DFT results

| Crystal | Symmetry | System | Functional | Remark | Result |
|---|---|---|---|---|---|
| ZnO | P6₃mc, hexagonal | cadmium on the zinc sublattice at a threading screw dislocation with b = [0001], [0001] Burgers vector, [0001] line, energetically preferred core among those found, defect–defect distance along the line 10.4 Å | DFT-r2SCAN | this method missed its lab check in Si | dislocation binding energy of the defect with charge 0, positive if attractive 1.14 eV |
| Ru at the Σ17 (410)[001] symmetric tilt CSL boundary in fcc Cu | - | solute in place of Cu, solute density per area 1.26 nm⁻² | r²SCAN + Landauer transport | this method missed its lab check on pure metals' clean boundaries; what a magnetic solute adds depends strongly on the functional; the functionals differ on the solute's moment; may not be converged | spin-up channel area-specific resistance 0.365 fΩ m²; RA of the spin-down channel alone 0.654 fΩ m² |
| O vacancy decorated with 2 F atoms in the interfacial region of Al₂O₃ on GaN(0001) | - | 1.1 Å into amorphous Al₂O₃ from interface 2 (N face, (000-1), of GaN) | HISS | one site in one model; the defect moves or rebonds away from this site; not checked against measurements | E_b relative to 2 free F atoms (positive if bound), at fixed charge q = 0 10.72 eV; energy gained on binding 2 isolated fluorine atoms, Fermi level at mid-gap of GaN 10.72 eV; E_b relative to 2 isolated F atoms (E_b > 0 if bound), E_F at the conduction band minimum of GaN 10.72 eV |
| low quartz (SiO₂) | - | Mg–As defect pair (Mg_{Si}–As_{Si}), ground-state configuration in each charge state | DFT-HSE06 | not checked against measurements | defect relaxation volume in charge state -1 at E_F = E_VBM 12.9 Å³; relaxation volume in charge state -1 with the Fermi level at the conduction band minimum -3.9 Å³; linear strain dependence of the formation energy under in-plane biaxial tension on (001), defect charge -1, Fermi level pinned at the valence band edge -61 meV/%; strain sensitivity of the defect formation energy under [100] uniaxial tensile stress, signed minimum over orientations (q = -1, Fermi level at VBM) -54 meV/%; max. dE_f/dε over orientations (uniaxial stress ∥ [100], tensile ε > 0, q = -1, E_F = E_VBM) 13 meV/% |
| Ni | Fm-3m | step along [010] on the (100) surface, unreconstructed, one layer high, from the vicinal (701) surface with terraces 12.1 Å wide | r²SCAN+rVV10 on rescaled PBEsol geometries | such dipoles came out smaller than the few measured ones | step dipole moment per repeat unit (positive when it reduces the work function) 0.245 D |
| β-PbF2(111) | - | reaction Pb(C2H5)* + F* + Zn(C2H5)2(g) → Pb(C2H5)2* + ZnF(C2H5)(g) at a top Pb atom (originally bonded to 7 F), 1.35 nm² cell | ωB97M-V//r²SCAN+rVV10 | not checked against measurements; a state may be metastable; includes a rearrangement of the surface; may include a rearrangement of the surface | reaction energy ΔE for taking up the ligand 1.17 eV |
| amorphous form of Ga₂O₃ | - | O atom (bonded to 3 Ga; 2.91 Å from the defect) at interstitial H (charge -1; as H on metal; nearest metals Ga at 1.5 Å, Ga at 2.2 Å, Ga at 2.7 Å, Ga at 2.8 Å and Ga at 2.9 Å) | DFT-r2SCAN | such values missed their lab check; a learned potential made the glass; usually not the lowest form at this charge | nuclear quadrupole coupling constant C_Q of ¹⁷O 6.08 MHz; η_Q 0.29 |
| O vacancy with added N near the Al₂O₃/Ge(001) interface | - | a-Al₂O₃ region, 0.4 Å from interface 1 (top face of Ge(001) facing Al₂O₃) | DFT-r2SCAN | one site in one model; not checked against measurements | binding energy of N relative to a free N atom (positive if bound), charge state 0 before and after binding 5.16 eV; E_b vs. free N atom (E_F = E_V of Ge, positive if bound) 5.16 eV; binding energy E_b with respect to a free N atom (E_F at Ge mid-gap, E_b > 0 if bound) 5.24 eV; binding energy referenced to a single N atom in vacuum (n-type limit with E_F at the Ge CBM, positive for exothermic binding) 5.37 eV |
| amorphous gallium zinc oxide with an atomic Ga:Zn ratio of 1:1 | - | O atom (bonded to 2 Ga and 2 Zn; to 1 Ga and 2 Zn without the defect; 3.81 Å from the defect) at interstitial H (charge -1; as a hydroxyl; nearest metals Zn at 2.2 Å, Zn at 2.4 Å, Ga at 2.5 Å, Ga at 3.0 Å and Ga at 3.0 Å) | DFT-r2SCAN | such values missed their lab check; a learned potential made the glass; metals trap two of the electrons; includes a lasting rearrangement of the glass | nuclear quadrupole coupling constant C_Q of ¹⁷O -1.97 MHz; η_Q 0.38 |
| the aqueous cleavage of the Si-O bond of Si(OSiH3)F2-OSiH3 (a cluster model of SiO2) by F⁻ | - | 1 further explicit water, etchant at 1 mol/L, associative path | ωB97M-V/SMD//B3LYP-D4 | this method missed its lab check; with so few waters the separated reactants lie too high, so the etchant seems too reactive | electronic energy of the product complex relative to the isolated reactants -103.6 kJ mol⁻¹ |
| initially bare amorphous HfO₂ surface modified by 5.0 added HBr per nm² | - | recoil ejection of H2O from the surface, T = 0 K, supercell area 1.19 nm², one trajectory following a 4.162 eV outward normal recoil of the whole H₂O species, with its O atom 3.60 Å deeper than the topmost atom and 1 O–Hf bond to the surface | r²SCAN molecular dynamics | may be off, as the trajectory didn't conserve energy well; a learned potential made the glass | mag. moment on the H₂O (atomic spheres, 146.87 fs) 0.00 μB; mag. moment on the H₂O (atomic spheres, 177.6 fs) 0.00 μB; mag. moment on the H₂O (atomic spheres, 207.6 fs) 0.00 μB; mag. moment on the H₂O (atomic spheres, 236.1 fs) 0.00 μB |
| wurtzite AlN | - | Y–Be defect pair (Y_{Al}–Be_{Al}), charge 0, spin 1/2, about C1 symmetry, nucleus: Al with 4 N at 1.84 to 1.94 Å, 1.94 Å from the atom with the most spin | r²SCAN on HSE06 geometries | the isotropic part lacks core polarization | ²⁷Al isotropic hyperfine coupling constant -19.1 MHz; ²⁷Al anisotropic hyperfine constant b (A∥ = a + 2b) 0.62 MHz |
| amorphous In-Ga-Zn-O (In:Ga:Zn = 1:1:2) | - | In atom (bonded to 5 O and 1 H; to 5 O without the defect; 1.95 Å from the defect) at an O vacancy holding one H (charge -1; as H on metal; the missing O was bonded to 2 In and 2 Zn; nearest metals Zn at 1.7 Å, Zn at 2.0 Å, In at 2.1 Å, In at 2.1 Å and In at 3.1 Å) | LAK on r²SCAN geometries | such values missed their lab check, which had only other elements; a learned potential made the glass; it may ionize in a larger cell; metals trap two of the electrons, and in HSE06 such forms are almost never as stable as charge +1; the sign means little, as η is near 1 | QCC C_Q for In-115 -156 MHz |
| MoC | P-6m2, hexagonal | vacancy-assisted Rh migration, substituting for C, as a complex with a vacant C site | RPBE on r²SCAN geometries | the same calculation in r2SCAN missed its lab check; an upper bound | activation energy for diffusion with a frozen-in vacancy concentration 1.69 eV |
| amorphous In-Ga-Zn-O (In:Ga:Zn = 1:3:2) | - | O atom (bonded to 1 In and 2 Ga; 2.84 Å from the defect) at interstitial H (charge -1; as H on metal; nearest metals Ga at 1.8 Å, In at 1.9 Å, Ga at 3.1 Å, Ga at 3.3 Å and Ga at 3.3 Å) | DFT-r2SCAN | not checked against measurements; a learned potential made the glass; usually not the lowest form at this charge; includes a lasting rearrangement of the glass; without the cell's charged background, about 0.2 eV higher per unit of positive charge; with the core hole its sign may differ | initial-state contribution to the O 1s binding energy shift from the average over O atoms in the defect-free film 0.35 eV; O 1s BE shift (initial state only, same atom, defective minus pristine) -0.10 eV |
| cleavage of the Si–O bond by aqueous HF₂⁻ in the Si(OSiH₃)(OH)₂-OSiH₃ cluster model of SiO₂ | - | with 1 more explicit water and 1 M etchant, adduct-forming associative path | LC-ωPBE-D3(BJ)/SMD//B3LYP-D4 | this method missed its lab check; with so few waters the barrier may be far off | activation free energy at 25 °C (largest rise from the reactants or any earlier minimum) 48.3 kJ mol⁻¹; log10 of the per-bond transition state theory rate in s⁻¹ at 25 °C in 1 M etchant 4.3 |
| bare Nb(110) | - | reaction AlMe3 → AlMe2* + Me* (dissociative adsorption), 1.23 nm² cell | rev-vdW-DF2//r²SCAN+rVV10 | not checked against measurements | E_ads before reaction (negative = bound) -1.91 eV; energy of reaction, from isolated reactants to product -2.34 eV |
| hydroxylated m-ZrO₂(001) at a bridging OH coverage of 7.5 nm⁻² | - | C atom (in C4H10Al; bonded to 2 H, C and Al; one of 2 alike) of the adsorbed product of the step O-H* + AlEt3 → O-AlEt2* + C2H6, 0.93 nm⁻² coverage | r²SCAN on r²SCAN+rVV10 geometries | the product may have lower forms | Q_Bader of C (ground state) -0.63 e; Bader charge on C in the core-hole state, including the charge of the hole -1.30 e; Bader electrons gained by the adsorbate upon core-hole creation (overestimates the charge transfer) 0.10; range of initial-state C 1s core-level shifts among like atoms (max − min) 0.16 eV |
| pristine Mo(110) | - | C atom (bonded to 2 C and Si, and to Mo of the surface) of intact adsorbed SiPh(OMe)3, 0.65 nm⁻² coverage | RPBE ΔSCF on r²SCAN+rVV10 geometries | not checked against measurements | core-level C 1s binding-energy shift (relative to C bonded to 2 C and Si in gaseous SiPh(OMe)3, after adding the adsorbate-free surface's work function) -1.06 eV |
| orthorhombic Sb₂Se₃ | Pnma, orthorhombic | As on the Se site (As_{Se}), Wyckoff 4c, CN = 5 (Sb), d_avg = 3.00 Å | DFT-HSE06 | - | closest arsenic–selenium distance, charge state +5 2.38 Å; magnitude of the As displacement from its lattice site for defect charge +5 2.17 Å; closest arsenic–antimony distance, charge state -1 2.62 Å; magnitude of the As displacement from its lattice site for defect charge -1 0.04 Å |
| CoSi₂ | - | open [11-2] step on the (111) surface, fluorite structure, unreconstructed, Si-Co-Si trilayer-terminated terraces, single-layer step, vicinal (597) surface, terrace width 13.2 Å, most stable edge termination in PBEsol at mid-range chemical potentials, lowest-coordinated atom 5-fold Si, 1 excess Si per period relative to bulk and terraces, for the 5-fold coordinated Si atom (cutoff 2.76 Å) | DFT-PBEsol | - | outward displacement from the bulk position normal to the vicinal surface -0.21 Å; average bond length change relative to bulk -3.4 % |
| L10 TiAl(101) / 7.2 Cl atoms per nm² / L10 TiAl(101) junction | - | stacking from bottom to top, close-packed rows parallel, leads aligned | DFT-r2SCAN | this method missed its lab check; an idealized interface; the parted faces rebuild; a lower structure may exist | work of separation W_sep at the weakest plane 0.76 J/m^2 |
| 3C-SiC | F-43m, cubic | Sc on the Si site (Sc_{Si}), 3C polytype, charge 0, spin 1/2, about C3v symmetry, nucleus: C with 3 Si at 1.87 Å and 1 Sc at 2.17 Å, with the most spin | DFT-HSE06 | - | isotropic HFCC for ¹³C 58.5 MHz; dipolar part of the ¹³C hyperfine interaction, (A∥ − A_iso)/2 54.9 MHz; N↑ − N↓ in the atom's Voronoi cell 0.575 electrons; s-projected spin magnetization within the atom's PAW sphere 0.019 electrons; p-projected spin magnetization within the atom's PAW sphere 0.310 electrons |
| fragmentation of surface-bound Ir(cyclo[C(CH₂CH₂)CHCHCHCH])(chd) into Ir(chd) and cyclo[C(CH₂CH₂)CHCHCHCH] adsorbates on iridium (100) | - | chd: 1,3-cyclohexadiene | r²SCAN+rVV10//rev-vdW-DF2 | the same calculation in rev-vdW-DF2 missed its lab check; an adsorbate's ring lies on the surface, and has nearly left its metal | activation energy (E_a) relative to the adsorbed reactant state 0.76 eV |